First-principles data

When ErWB4 (space group Pbam) is calculated with r2SCAN meta-GGA (remark: 4f moments left out), the magnetic moment is 0.00 μB per atom. When Na3CaFe2(PO4)3 (space group R-3c) is calculated with r2SCAN+U, the density is 3.34 g/cm³ and the energy above competing phases is 40 meV/atom.